| compound | system | functional | remark | ⁷¹Ga NMR quadrupolar coupling parameter C_Q [MHz] | asymmetry parameter η of the electric field gradient tensor |
|---|---|---|---|---|---|
| amorphous InGaZnO4 | Ga atom (bonded to 4 O; 3.74 Å from the defect) at an O vacancy (charge 0; the missing O was bonded to 2 In, 1 Ga and 1 Zn; nearest metals Ga at 1.4 Å, In at 2.0 Å, Zn at 2.5 Å, In at 2.7 Å and Zn at 3.2 Å) | r2SCAN | such values missed their lab check; a learned potential made the glass | 20.4 | 0.30 |